Calculated properties

NaSc(SO4)2 in R3 by r2SCAN+rVV10 -> energy relative to the most stable decomposition products 40 meV/atom
trigonal MnTlIO6 in P312, #149 by r2SCAN+U -> closest approach in energy of the top valence band to the next lower band around the VBM 0.32 eV, hole effective mass in the lightest direction 0.34 m_0, hole effective mass in the heaviest direction 1.51 m_0, energy separation to the next band at the valence band maximum 0.44 eV